Calculated properties

AM05 run on SrCaGe (P-62m), (10-10) surface, film 13.9 angstroms in thickness finished: workfunction = 0.93 eV
r2SCAN+rVV10 run on Ni₆AuZn₅ (P2/m), (0 0 1) surface, film 18.7 angstroms in thickness (remark: doubtful: the cell's symmetry or starting geometry may have kept it from a lower structure) finished: workfunction = 4.96 eV
r²SCAN run on Sc₂RuZn₂ (I4/mmm), (1 1 0) surface, film 9.1 angstroms in thickness finished: workfunction = 4.07 eV
vdW-DF-cx run on Hf₂TaSe₆, neutral missing Hf atom (VHf) in a sheet, cell size N_atoms = 27 (remark: doubtful) finished: workfunction = 5.74 eV
HSE run on VTlF2, (11-20) film, about 10 Å thick (on the ordered crystal's own axes) finished: workfunction = 2.77 eV
HSE run on Zr₄NiGa (P4/mcc), (1 0 1) surface, film 6.1 angstroms in thickness finished: workfunction = 3.59 eV
HISS run on silicon monotelluride (R-3m), sheet, layer number N = 1 finished: workfunction = 3.75 eV
rMS-RPBEl run on Ca₂Pd₄InSn (P-3m1), (10-10) surface, film 11.8 angstroms in thickness finished: workfunction = 3.19 eV
LDA+SOC run on Au₃In, (001) film, ~10 Å thick, outermost In replaced by Sb (remark: doubtful) finished: workfunction = 4.88 eV
rev-vdW-DF2 run on Ti₃WIr₂, (110) film, roughly 9 Å in thickness, a {110} face of the cubic parent, outermost iridium substituted with cobalt finished: workfunction = 4.32 eV
TM run on LaZrSi (P4/nmm), (1 0 0) surface, film 4.3 angstroms in thickness finished: workfunction = 2.90 eV
optB88-vdW run on Sc6Ru5Ge (Immm), (001) surface, 20.2 Å film finished: workfunction = 3.73 eV
HSEsol run on CsAgBiCl₆ (C2), (1 0 0) surface, film 3.6 angstroms in thickness (remark: doubtful: the cells may differ in a second way, such as a distortion that only some of them made, so their differences needn't come from the stated change) finished: workfunction = 6.38 eV
GGA-PBEsol run on Mn₃Fe (I4/mmm), (1 0 0) surface, film 7.0 angstroms in thickness (remark: doubtful: the cells may differ in a second way, such as a distortion that only some of them made, so their differences needn't come from the stated change) finished: workfunction = 4.09 eV
HSE run on Pt₂Ag, (11-20) film, roughly 12 Å in thickness, a {110} face of the cubic parent, outermost silver substituted with lithium finished: workfunction = 4.46 eV
MVS run on ordered Hf₂.₅Ti₀.₅Rh₂ (P4/mmm), (1 0 1) surface, film 9.6 angstroms in thickness finished: workfunction = 4.09 eV
GGA-PBEsol run on Mg₂NiGa₃ (Cmcm), (0 1 0) surface, film 4.2 angstroms in thickness finished: workfunction = 3.97 eV
LDA run on LaRuSn₃ (I4mm), (1 0 0) surface, film 4.7 angstroms in thickness finished: workfunction = 4.09 eV
GGA-PBEsol run on Sr₂Ag₆Sn, (10-10) film, around 10 Å in thickness, indices relative to the ordered structure's axes, outermost Ag exchanged for Li finished: workfunction = 2.51 eV
r2SCAN+SOC run on BaAg₂ (P6/mmm), (11-20) surface, film 14.4 angstroms in thickness finished: workfunction = 2.90 eV
r²SCAN run on La₄RuAu (C2/c), (1 1 0) surface, film 13.9 angstroms in thickness finished: workfunction = 2.75 eV
optB88-vdW run on Ca₂Pd₃, (110) film, ~9 Å thick, outermost Ca replaced by La finished: workfunction = 3.41 eV
HSEsol run on CsCl-type ScAu, (1 1 0) surface, film 19.0 angstroms in thickness finished: workfunction = 3.77 eV
r²SCAN run on Li2Nb2Se3S (P3m1), (11-20) surface, 3.4 Å film (remark: doubtful) finished: workfunction = 4.78 eV
mBEEF run on NbPd₂ (I4/mmm), (1 0 0) surface, film 8.4 angstroms in thickness finished: workfunction = 4.33 eV
GGA-PBEsol run on V₅Ru₂Fe (I4/mmm), (1 0 0) surface, film 8.3 angstroms in thickness finished: workfunction = 4.83 eV
HSE12 run on Fe₅Ga (Cmmm), (1 0 0) surface, film 3.9 angstroms in thickness finished: workfunction = 4.43 eV
r²SCAN run on PtSbAs (P21/c), (001) surface, 9.4 Å film finished: workfunction = 4.92 eV
HSE run on InVSe₂ (P-6m2), (11-20) surface, film 9.8 angstroms in thickness finished: workfunction = 4.73 eV
HSE run on Sr₂CoPtO₆ (I4/m), (1 0 0) surface, film 7.9 angstroms in thickness (remark: doubtful: the run may have ended in a false, metastable or unconverged electronic or spin state) finished: workfunction = 5.44 eV
r2SCAN+D3(BJ) run on Mo2ReS4Se2 (Cm), sheet, 2 layers finished: workfunction = 4.16 eV
LDA run on CaCu₄Zn₂, (101) film, around 8 Å in thickness, indices relative to the ordered structure's axes, outermost Cu exchanged for Au finished: workfunction = 5.01 eV